formula; symmetry; case; theory; remark; result
Bi2Ge2O7; Fd-3m; +1.2% uniaxial strain along [001]; PET-OMAD-S+D3(BJ) (machine-learned potential); -; volume 11.8 Å³/atom
VCrMnGe; F-43m; uniaxial [110] strain of -3.6%; WC; doubtful; calculated band gap 0.00 eV
Fe7SnAl4; P-3m1; -; SevenNet-l3i5 (machine-learned potential); -; "shear modulus (Hill average) 45.91 GPa; Young's modulus (Hill average) 125.5 GPa; elastic constant C11 270.1 GPa; elastic constant C12 113.8 GPa; elastic constant C13 99.59 GPa; elastic constant C33 244.4 GPa"
Ru5NiSi6; C2/m; uniaxial [010] strain of +1%; SevenNet-l3i5 (machine-learned potential); -; "energy relative to the unstrained cell 0.767 meV/atom; uniaxial stress, positive in tension 1.927 GPa"
silica (SiO2); P21/c; -2.25% (100) biaxial strain; non-SCC DFTB (tight binding); -; "energy relative to the unstrained cell 1.506 meV/atom; mean in-plane stress, positive in tension -0.811 GPa"
LaCuSb2O7Cl; P4/mmm; -; MS0; doubtful: it includes the strain energy of another functional's geometry; formation energy -1.66 eV/atom
tantalum phosphide (TaP); Cmcm; -2% (001) biaxial strain; SevenNet-0 (machine-learned potential); doubtful: it relaxed to a cell whose proportions differ from the given one's by over 8%; volume 15.1 Å³/atom
MnNi6Ga; P4/mmm; uniaxial [001] strain of -0.8%; WC; -; net magnetic moment 0.64 μB/atom
CaLa2CoBi; Imma; +1% (001) biaxial strain, out-of-plane dimension fixed; DFT-r2SCAN; -; "mean distance to the nearest neighbour 2.844 Å; shortest distance from Bi to its first shell of neighbours 3.734 Å; longest distance from Bi to its first shell of neighbours 3.806 Å"
Ta2Ni; I4/mmm; constrained to the Ta2Pt lattice; PET-OMat-S (machine-learned potential); -; "elastic constant C11 184.7 GPa; elastic constant C12 114.2 GPa; elastic constant C13 109.4 GPa; elastic constant C33 154.6 GPa; elastic constant C44 45.92 GPa"
BeNi2Si; P4/mmm; -; DFT (LDA); -; volume 9.6 Å³/atom
PtSn4; Ccce; +1.5% shear strain between [010] and [001]; DFT-r2SCAN; -; "mean distance to the nearest neighbour 2.801 Å; shortest distance from Pt to its first shell of neighbours 2.800 Å; longest distance from Pt to its first shell of neighbours 2.821 Å"